DFT results

We ran HSE06@PBE on the calcium bismuth oxide Ca₄Bi₂O (I4/mmm) and found that its theoretical band gap is 1.58 eV.